First-principles data

Calculations on the recoil ejection of Cl from the surface of initially clean Al(110) with 6.7 Cl atoms added per nm² (T = 0 K, cell area A = 0.90 nm², E_recoil = 4.793 eV, outward and ⊥ surface, outermost Cl bound to 1 surface Al, single trajectory) with r2SCAN molecular dynamics yield a local magnetic moment in the atomic spheres of the Cl at 10.3 fs of 0.00 Bohr magnetons, a local magnetic moment in the atomic spheres of the Cl at 22.6 fs of 0.00 Bohr magnetons, a local magnetic moment in the atomic spheres of the Cl at 37.05 fs of 0.00 Bohr magnetons, a local magnetic moment in the atomic spheres of the Cl at 51.19 fs of 0.00 Bohr magnetons, a local magnetic moment in the atomic spheres of the Cl at 71.23 fs of 0.00 Bohr magnetons and a local magnetic moment in the atomic spheres of the Cl at 94.31 fs of 0.31 Bohr magnetons.

Calculations on the recoil ejection of Cl from the surface of rearranged form of bare β-Ga2O3(010), then modified (O replaced by 2 Cl: 0.7 per nm²) (one trajectory with 5.854 eV imparted along the outward normal to the topmost atom, Cl, held to the surface by 2 Cl-Ga bonds, 1.37 nm² surface cell at 0 K) with r2SCAN molecular dynamics yield a local magnetic moment in the atomic spheres of the Cl at 9.45 fs of 0.00 Bohr magnetons, a local magnetic moment in the atomic spheres of the Cl at 20.18 fs of 0.00 Bohr magnetons, a local magnetic moment in the atomic spheres of the Cl at 32.43 fs of 0.00 Bohr magnetons, a local magnetic moment in the atomic spheres of the Cl at 44.01 fs of 0.00 Bohr magnetons, a local magnetic moment in the atomic spheres of the Cl at 59.67 fs of 0.00 Bohr magnetons and a local magnetic moment in the atomic spheres of the Cl at 77.21 fs of 0.00 Bohr magnetons.